Calculated properties

We ran r2SCAN+SOC on an AuMoZr2(110) slab (P4/mmm) (4.8 Å thick film) (remark: doubtful) and found that its density of states within about 0.2 eV of the Fermi level is 0.792 states/eV per atom. When an AlIn4N2As3(11-20) slab (R3m) (7.8 Å thick film) is calculated with BLYP, the theoretical smallest direct gap is 0.560 eV. We ran HISS on a GaZn2Ag(110) slab (P4/mmm) (7.2 Å thick film) (remark: doubtful: it includes the strain energy of another functional's geometry) and found that its surface energy is 0.5 J/m². We ran r2SCAN meta-GGA on the (11-20) surface of Zn3S2Se (P3m1) (7.7 Å film) and found that its surface energy is 0.5 J/m². We ran HSE06 hybrid DFT on a neutral niobium-on-zirconium antisite defect in NbZr2Si2 (P4/mbm) (30 atoms per supercell) and found that its density of states within about 0.4 eV of the Fermi level is 0.344 states/eV per atom. When a neutral nitrogen vacancy defect (next to 1 Cr, 1 Ti and 4 Zr) in CrTi2Zr2N5 (I4/mmm) (50-atom host supercell, chemical potentials taken from the elemental phases) is calculated with GGA-PBEsol, the formation energy is 2.9 eV. We ran HSE06 hybrid DFT on a Ru6TaHf5(001) slab (Immm) (20.3 Å thick film) and found that its density of states within about 0.2 eV of the Fermi level is 0.368 states/eV per atom. We ran HSE12s on Nb9Pd25Au2 (C2) (far pair) (remark: doubtful: it includes the strain energy of another functional's geometry) and found that its interaction energy of the pair (negative for attraction) is 0.080 eV.